glassy SiCN:H (49 at.% Si, 12 at.% C, 15 at.% N and 24 at.% H, mass density 2.322 g cm⁻³) | r2SCAN+rVV10 (remark: a learned potential made the glass) | amorphous limit of thermal conductivity (Cahill–Pohl) at 300 K 1.4 W m⁻¹ K⁻¹ | high-temperature limit of the Cahill-Pohl minimum thermal conductivity 1.8 W m⁻¹ K⁻¹ | longitudinal speed of sound 7.94 km s⁻¹ | transverse sound speed cT 4.67 km s⁻¹
titanium niobium oxide glass (Nb/(Ti+Nb) = 0.28) | r2SCAN+rVV10 (remark: a learned potential made the glass) | mean Born effective charge (BEC) on niobium atoms 6.42 e | mean Born effective charge (BEC) on oxygen atoms -2.63 e | mean Born effective charge (BEC) on titanium atoms 5.37 e
amorphous La2Hf2O7, Ge on Hf's site, mean over sites | HSE (remark: this method missed its lab check; a learned potential made the glass) | vertical transition level (+1 → 0) relative to the valence band maximum 2.58 eV | vertical charge transition level below the CBM, charge +1 to 0 2.75 eV | vertical transition level (-1 → 0) relative to the valence band maximum 1.66 eV | vertical charge transition level below the CBM, charge -1 to 0 3.65 eV | vertical transition level (-1 → -2) relative to the valence band maximum 4.56 eV | vertical charge transition level below the CBM, charge -1 to -2 0.76 eV
tantalum zirconium titanium oxide glass (Zr/(Ta+Zr+Ti) = 0.38, Ti/(Ta+Zr+Ti) = 0.19) | r2SCAN+rVV10 (remark: a learned potential made the glass; this method failed its lab check; its conductivities tend to be low) | 100 K thermal conductivity by the Allen-Feldman (AF) method 0.415 W m⁻¹ K⁻¹ | 150 K thermal conductivity by the Allen-Feldman (AF) method 0.583 W m⁻¹ K⁻¹ | 200 K thermal conductivity by the Allen-Feldman (AF) method 0.708 W m⁻¹ K⁻¹ | 250 K thermal conductivity by the Allen-Feldman (AF) method 0.799 W m⁻¹ K⁻¹ | 400 K thermal conductivity by the Allen-Feldman (AF) method 0.951 W m⁻¹ K⁻¹ | 500 K thermal conductivity by the Allen-Feldman (AF) method 1.00 W m⁻¹ K⁻¹
amorphous Si58Al42 oxynitride with 18% N | r2SCAN+rVV10 (remark: a learned potential made the glass) | volumetric mass density 2.73 g/cm³
lanthanum hafnium zirconium silicon oxide glass (Hf/(La+Hf+Zr+Si) = 0.23, Zr/(La+Hf+Zr+Si) = 0.17, Si/(La+Hf+Zr+Si) = 0.07) | r2SCAN+rVV10 (remark: a learned potential made the glass) | amorphous limit of thermal conductivity (Cahill–Pohl) at 300 K 0.78 W m⁻¹ K⁻¹ | high-temperature limit of the Cahill-Pohl minimum thermal conductivity 0.85 W m⁻¹ K⁻¹ | longitudinal speed of sound 4.61 km s⁻¹ | transverse sound speed cT 2.30 km s⁻¹
amorphous La31Te69 oxide | r2SCAN+rVV10 (remark: a learned potential made the glass) | amorphous limit of thermal conductivity (Cahill–Pohl) at 300 K 0.56 W m⁻¹ K⁻¹ | high-temperature limit of the Cahill-Pohl minimum thermal conductivity 0.59 W m⁻¹ K⁻¹ | longitudinal speed of sound 3.27 km s⁻¹ | transverse sound speed cT 1.80 km s⁻¹
Ge–Si–Te–Se glass (5 at.% Ge, 15 at.% Si, 45 at.% Te and 35 at.% Se) | r2SCAN+rVV10 (remark: a learned potential made the glass; the alloy has partly unmixed; this method failed its lab check; its conductivities tend to be low) | κAF at 300 K 0.118 W m⁻¹ K⁻¹ | 300 K thermal diffusivity 0.103 mm²/s